Ga₄PAs₃ (space group Amm2) | DFT (PBEsol) | electron effective mass 0.05 mₑ; vs expt.: GaP0.25As0.75 (alloy, F-43m): electron mass = 0.15 m_e (5.7e+18 carriers per cm³, 300 K, n-type, reflectivity and Faraday rotation)
InGa₂AlO₆ (space group R3) | DFT (PBE) | electron effective mass 0.25 mₑ
HfZrO₄ (space group P2₁/c), strained +3.38% in shear between [001] and [010] | DFT (PBE) (remark: doubtful) | electron effective mass 0.76 mₑ
GeSn₂SSe₂ (space group P3m1) | r2SCAN+rVV10 (remark: doubtful: the gap is so narrow that the bands may be inverted) | electron effective mass 0.14 mₑ
In3AlGa2P6 (space group P31m), +2% biaxial strain in the (0001) plane, other dimensions held | optB86b-vdW | electron effective mass 0.12 mₑ
ScLuTa₂O₈ (space group P2), +1.5% [001] uniaxial strain | DFT (PBE) (remark: doubtful) | electron effective mass 2.20 mₑ
Pb₂ZrGeN₄ (space group Cm), -2% (100) biaxial strain | DFT-LDA | electron effective mass 0.44 mₑ
half-Heusler TiNiGe | DFT (r2SCAN) | electron effective mass 0.94 mₑ
GaNbC₂ (space group P6₃mc), +1.5% (11-20) biaxial strain | LAK | electron effective mass 0.31 mₑ
SnGeSi2O8 (space group Pmmm) | PW91 | electron effective mass 0.31 mₑ
MoS₂, 2D sheet | non-SCC DFTB+LJ (tight binding) | electron effective mass 0.59 mₑ
Sr2ZrTiO6 (space group I4/m) | DFT (PBE) (remark: doubtful) | electron effective mass 0.79 mₑ
HfGe2SiO8 (space group Pm) | vdW-DF2 | electron effective mass 0.26 mₑ
GaAl₄As₅ (space group Cm), same cell size and shape as GaAl₄P₅ | DFT (PBEsol) (remark: doubtful) | electron effective mass 0.29 mₑ
HfTiSi₂O₈ (space group I-4m2), -2.4% (001) biaxial strain | DFT (PBE) (remark: doubtful) | electron effective mass 3.14 mₑ
Ga2PAs (space group Pm) | DFT (PBE) | electron effective mass 0.05 mₑ